| Compound | Symmetry | Case | Method | Remark | Result |
|---|---|---|---|---|---|
| amorphous SiO2 with 4.1×10¹⁴ OH/cm² | - | Mo(CO)6 adsorbed on a full inhibitor layer of trimethoxy(phenyl)silane (bound by SiPh(OMe)3 + H* → SiC8H11O2* + CH4O; 2.1 per nm²), less one molecule per cell,, in-plane cell area 1.45 nm² | r²SCAN+rVV10 | not checked against measurements; one patch of a glass that a learned potential made; the reference layer relaxed to a lower form; the slab has a lower form | non-dissociative adsorption energy (negative if bound) -0.74 eV |
| bare TiN(100) | - | reaction MoO2Cl2 → MoO2Cl* + Cl* at a full inhibitor layer of diethyl sulfide (bound by Et2S → C2H5S* + C2H5*; 2.2 per nm²), 1.78 nm² cell | optB88-vdW//r²SCAN+rVV10 | not checked against measurements | reaction energy with the products still adsorbed, referenced to the separated reactants -2.93 eV |
| individual Ag atom on a free-standing 1H-WS2 monolayer in which O occupies one S site of the upper S plane | - | - | RPBE on r²SCAN+rVV10 geometries | the same calculation in r2SCAN+rVV10 missed its lab check | adsorption energy at the most stable site, relative to the isolated atom (positive = bound) -0.03 eV; relative energy of the permeation transition state (reference: isolated atom) 7.88 eV; ΔE at the most stable site, relative to an adatom on the defect-free sheet 0.06 eV; relative energy of the pass-through transition state (zero: adatom on pristine sheet) 7.91 eV |
| H/Si(001)-(2×1) | - | reaction GeH4(g) + H* → GeH3* + H2(g) (exchange with a surface group; the molecule's Ge atom gives one of its own H atoms to the leaving group, and takes the surface's) at a surface Ge atom next to Si, in-plane supercell area 2.36 nm² | ωB97M-V//r²SCAN+rVV10 | not checked against measurements | transition-state energy relative to the adsorbed state 2.26 eV; transition-state energy relative to the separated reactants 2.00 eV; ΔE‡_rev (adsorbed products) 2.42 eV; effective energy barrier including the desorption step (largest climb from any state to any later state) 2.26 eV |
| gaseous Sn(NHMe)4 | - | - | PBE0-D3(BJ) | - | Sn-N bond length (central atom to ligand) 2.019 Å; IAO partial charge of the central Sn atom 1.51 e; Bader charge of the central Sn atom 2.17 e |
| the gas-phase dissociative ionization e⁻ + V(O)Me3 → V(O)Me2 + CH3⁺ + 2 e⁻ | - | - | ωB97M-V//ωB97X-D3(BJ) | not checked against measurements; unsure, as CCSD(T) disagrees | thermochemical threshold Eth(0 K) 12.06 eV |
| NiCp2 adsorbed on bare Ir(111) | - | coverage 0.98 per nm², intact | r²SCAN+rVV10 | partly dissociated, with a bond stretched by over 18% | distortion energy of the surface on adsorption 0.41 eV; adsorbate preparation energy 4.41 eV; interaction energy (E_int) of the distorted fragments, adsorbate and surface -7.51 eV; Ec^nl contribution to E_ads -1.18 eV |
| outward diffusion of C at the Co/Si-terminated CoSi(100) surface | - | 1.3 C atoms/nm², from its most stable site 2.15 to 4.3 Å deep to that up to 2.15 Å deep | RPBE on rescaled rev-vdW-DF2 geometries | not checked against measurements | energy barrier for the entire pathway, neglecting zero-point vibrational energy 0.38 eV |
| amorphous In2O3 with one O atom replaced by F | - | on a threefold O site with In neighbors at 2.04, 2.05 and 2.10 Å in the pristine host, Fermi energy at the conduction band edge, with respect to ½F2 and ½O2 | hybrid DFT (HSE06) | a learned potential made the glass; not checked against measurements; one site in one model; may include the glass's own relaxation; the ion has left its site, so it's more like an interstitial near a neutral vacancy | formation energy in charge state -1 -0.12 eV |
| gas-phase dissociative ionization e⁻ + SiMe3(NC4H8) → SiMe3⁺ + NC4H8 + 2 e⁻ | - | ligand: pyrrolidino | PBE0-D3(BJ)//ωB97X-D3(BJ) | not checked against measurements | thermochemical threshold Eth(0 K) 10.05 eV |
| Si(100)-(2×1) with H-Si-Si-H surface dimers (one H per dimer atom) | - | reaction Mo(C6H6)2 → Mo(C6H6)* + C6H6, in-plane cell area 1.18 nm² | rev-vdW-DF2//r²SCAN+rVV10 | r2SCAN+rVV10 missed its lab check on barriers; a lower path may exist; other bonds change too; the saddle covers only part of the step | ΔE‡ (from the adsorbed state) 1.58 eV |
| shorted metal-insulator-metal capacitor with RhAl(110) electrodes and a wurtzite GaN(0001) dielectric | - | idealized single-domain stack with sharp interfaces, film of 8 cation planes, its in-plane lattice imposed on RhAl (CsCl prototype) | LDA on r²SCAN+rVV10 geometries | the same calculation in HSE06 missed its lab check; the electrode is strained by up to 7.4%; in GaN, electron barriers came out too high and hole barriers too low | n-type Schottky barrier with polarisation pointing away from the interface 0.41 eV; Φn (P pointing toward the interface) 1.08 eV; depth of the valence-band maximum below the electrode Fermi level (P away from the interface) 1.55 eV; hole barrier height for polarization directed toward the interface 0.88 eV |
| 4H-SiC | P63mc | interstitial C next to interstitial H, 4H polytype, charge 0, Cs symmetry, local vibrational mode: the 2nd highest of 7, a bend or wag of H across its bond to C | HSE06 at r²SCAN's lattice | - | vibrational frequency in the harmonic approximation 1475 cm⁻¹ |
| hcp Os | - | - | LAK | not checked against measurements | ρ₀λ product along a (constant mean free path approximation) 6.82 ×10⁻¹⁶ Ω m²; (ρ₀λ)_c, constant mean free path 4.40 ×10⁻¹⁶ Ω m²; product of bulk resistivity and electron mean free path, averaged over current directions, with constant mean free path 5.76 ×10⁻¹⁶ Ω m² |
| electron-induced dipolar dissociation of gaseous SiF2(NH2) into F⁻ and SiF(NH2)⁺ | - | - | CCSD(T)//ωB97X-D3(BJ) | not checked against measurements | thermochemical threshold Eth(0 K) 10.53 eV |
| HfO2 | P42/nmc | O-site S (S_O) | DD-RSH-CAM | this charge state isn't settled | shortest S–Hf separation, defect charge -2 2.40 Å; S off-site displacement, q = -2 0.44 Å; shortest S–Hf separation, defect charge -4 2.39 Å; S off-site displacement, q = -4 0.31 Å |
| InAs | F-43m | substitutional C solute on the As site at a coherent (111) twin boundary, rotational twin, defect charge q = -1 | HSE06 on r²SCAN geometries | not checked against measurements | dopant segregation energy at the site closest to the fault plane, taken from the side of the polar fault with the lower dopant energy, negative values meaning segregation is favored 0.024 eV; dopant segregation energy at the most favorable site near the fault, taken from the side of the polar fault with the lower dopant energy, negative values meaning segregation is favored 0.009 eV |
| InGaZnO4 in the amorphous phase | - | Ga atom (neighbours O at 1.83, 1.85, 1.85 and 1.92 Å; nearest metal Zn at 3.05 Å; 3.78 Å from the defect) at an O vacancy (charge +2; the missing O was bonded to 2 In, 1 Ga and 1 Zn; nearest metals Ga at 2.1 Å, In at 2.4 Å, Zn at 2.6 Å, In at 2.8 Å and Zn at 3.2 Å) | LAK on r²SCAN geometries | such values missed their lab check; a learned potential made the glass; includes a lasting rearrangement of the glass | ⁷¹Ga C_Q 13.1 MHz; asymmetry parameter η of the electric field gradient tensor 0.41 |
| ZnO (P63mc) at a doping level of 2.6×10²¹ cm⁻³ (6.25% substitution of O by H) | - | ordered doping, neutral 3m-symmetry centers, lattice parameters constrained to undoped r2SCAN values, excluding spin-orbit coupling | HSE06 on r²SCAN geometries | this method missed its lab check; another form is close in energy, and other methods may prefer it; the Fermi level is uncertain | Fermi energy measured from the top of the valence band 3.934 eV; energy upshift ΔE of the fundamental absorption edge 1.658 eV |
| Si2H6 adsorbed on bare anatase TiO2(101) | - | coverage 0.86 per nm², intact | r²SCAN+rVV10 | at best metastable, as a reacted form is lower in r2SCAN+rVV10 | shortest interfacial H-Ti bond, adsorbate H to substrate Ti 2.34 Å; largest adsorption-induced change in Si-H bond length 0.012 Å; largest change in Si-Si bond length on adsorption 0.004 Å |
| Ru(0001) with a quarter monolayer of atomic oxygen adsorbed at hcp hollows in a (2×2) arrangement | - | C atom (bonded to H, 2 C and Ru; one of 9 alike) of intact adsorbed RuCp2, adsorbed at a surface density of 0.99 × 10¹⁴ per cm² | r²SCAN ΔSCF on r²SCAN+rVV10 geometries | not checked against measurements; the hole is probably overscreened in this small cell; a charge-transfer final state, so the main line may lie higher | C 1s XPS chemical shift vs. C bonded to H, 2 C and Ru in RuCp2 vapor with the work function of the adsorbate-free surface added -0.02 eV; final-state (screening) part of the C 1s shift (relative to C bonded to H, 2 C and Ru in gaseous RuCp2, after adding the adsorbate-free surface's work function) -1.29 eV |
| gas-phase reaction MnH(CO)5 → MnH(CO)4 + CO | - | - | ωB97M(2)//PBE0-D3(BJ) | this method missed its lab check | BDE_298 214.4 kJ mol⁻¹ |
| alpha-Al2O3 | R-3c | Al-site Y (Y_Al) | hybrid DFT (HSE06) | - | shortest Y–O separation, defect charge +1 2.05 Å; Y off-site displacement, q = +1 0.34 Å; shortest Y–O separation, defect charge 0 2.05 Å; Y off-site displacement, q = 0 0.31 Å |
| aqueous conversion of [VO2(H2PO4)(OH)]⁻ (tetrahedral, singlet, ligand bound by 1 phosphoryl O, protonated at phosphoryl O ×2) to [VO2(HPO4)(H2O)]⁻ (trigonal bipyramidal, singlet, ligand bound by 2 phosphoryl O, protonated at phosphoryl O) | - | balanced by liquid water; ligand, in any protonation state: phosphate | LC-ωPBE-D3(BJ)/SMD//B3LYP-D4 with no outer waters | not checked against measurements | standard Gibbs energy difference (products − reactants) at 25 °C 10.6 kJ mol⁻¹ |
| S solute atom at the Σ3 (111) symmetric tilt grain boundary about [1-10] in fcc Cu | - | substitutional solute on the Cu sublattice at the boundary plane, 0.66 nm²/solute | DFT (r2SCAN) | this method missed its lab check | impurity segregation energy with respect to the substitutional position in bulk Cu (negative = attractive) -0.01 eV |
| ZnTe | F-43m | helium interstitial at a coherent twin boundary (CTB) lying on (111), rotational twin, defect charge q = 0 | DFT (r2SCAN) | - | QTAIM charge of He at the energetically most favorable site in the fault -0.06 e; distance between helium and its closest atom at the energetically most favorable site in the fault 2.774 Å; Q_Bader(He), far from the fault -0.06 e; distance between He and its closest neighboring atom, far from the fault 2.691 Å; defect relaxation volume away from the fault, in the bulk-like region 4.5 Å3 |
| RuH2(PF3)3* on mixed Ru/Si-terminated RuSi(110) (CsCl structure) | - | - | r²SCAN+rVV10//rev-vdW-DF2 | the same calculation in rev-vdW-DF2 missed its lab check | ΔEf [Ru(s), HF(g), PH3(g), H2(g) reference] -8.86 eV |
| amorphous ternary oxide containing indium and gallium in a mole ratio of 1 to 1 | - | interstitial H (charge +1) | DFT (r2SCAN) | not checked against measurements; a learned potential made the glass; without the cell's charged background, about 0.2 eV higher per unit of positive charge; with the core hole its sign may differ; some sites include a lasting rearrangement of the glass | initial-state O 1s binding energy shift (averaged over non-hydroxyl O within 4 Å of the defect, relative to the same atoms in the defect-free structure, mean of 16 sites) 0.12 eV; minimum over 16 defect sites of the mean initial-state O 1s core-level binding-energy shift of non-hydroxyl O atoms within 4 Å of the defect, relative to the same atoms without the defect -0.04 eV; initial-state O 1s binding energy shift (averaged over non-hydroxyl O within 4 Å of the defect, relative to the same atoms in the defect-free structure, maximum of 16 sites) 0.27 eV |
| gas-phase oxidative addition Ru(chd)(CO)2 + NH3 → RuH(NH2)(chd)(CO)2 | - | chd: 1,3-cyclohexadiene | r²SCAN-D4//ωB97X-D3(BJ) | the same calculation in ωB97M-V missed its lab check on transition metals' reaction enthalpies | reaction enthalpy ΔHr (298 K) 5.7 kJ mol⁻¹ |
| free-standing (100) slab of polar orthorhombic (Pca21) Hf0.5Zr0.5O2 with 6 cation layers | - | clean slab, biaxial strain of +1.5%, polar axis along c, alternating Hf/Zr layers | LDA on r²SCAN+rVV10 geometries | not checked against measurements; it may have no barrier to the lower form; only metastable | specific surface energy (mean of both faces, relative to the equally strained crystal) 1.81 J m-2; energy relative to the unstrained bulk monoclinic (P21/c) phase 579.6 meV per cation; vacuum level on the side the polarization points toward minus that on the opposite side -0.16 eV |
| (NH2 + H)/AlN(10-10) at full coverage (one NH2 atop each surface Al, one H atop each surface N) | - | band of the symmetric N-H stretch of weakly hydrogen-bonded NH2 bonded to Al (4 modes per cell) at the reacting site after the step N-H* + MoO2Cl2 → N-MoO2Cl* + HCl, 0.9 nm² per periodic cell | DFT (PBEsol) | the product may have lower forms | intensity-weighted band center in the harmonic approximation 3308 cm⁻¹ |
| non-crystalline In–Ga–Zn oxide with [In]:[Ga]:[Zn] = 2:2:1 | - | O atom (bonded to 1 In, 2 Ga and 1 Zn; to 2 In and 2 Ga without the defect; 3.26 Å from the defect) at interstitial H (charge -1; as a hydroxyl; nearest metals Zn at 2.5 Å, In at 2.6 Å, In at 2.6 Å, Zn at 2.9 Å and Ga at 3.0 Å) | DFT (r2SCAN) | not checked against measurements; a learned potential made the glass; metals trap two of the electrons, and in HSE06 such forms are almost never as stable as charge +1; includes a lasting rearrangement of the glass; without the cell's charged background, about 0.2 eV higher per unit of positive charge; with the core hole its sign may differ | initial-state O 1s core-level binding energy shift relative to the O average in the defect-free film 0.69 eV; initial-state O 1s core-level binding energy shift relative to the same atom in the defect-free structure 0.29 eV |